formula  symmetry  functional  remark  formation energy referenced to the P4̄m2 phases of CdZnTe₂ and CdMgTe₂ [meV per atom]
Cd₄Mg₃ZnTe₈ (cadmium magnesium zinc telluride)  I4̄m2, tetragonal  PBE+rVV10L  doubtful: it includes the strain energy of another functional's geometry  2.874
Cd₄MgZn₃Te₈ (cadmium magnesium zinc telluride)  I4̄m2, tetragonal  r2SCAN meta-GGA  doubtful: it includes the strain energy of another functional's geometry  3.549